Computed values

r2SCAN+rVV10 predicts that a surface Pd atom (bonded to 9 Pd, and to O of the adsorbate; 0.1 Å above the adsorbate-free surface's top heavy atom) beside intact adsorbed iPrOH on adsorbate-free Pd (111) facet (surface coverage 0.95 nm⁻²) has a d_min(Pd–Pd) of 2.76 Å, a longest Pd–Pd bond of 2.80 Å and a Pd–O(ads) bond length of 2.30 Å.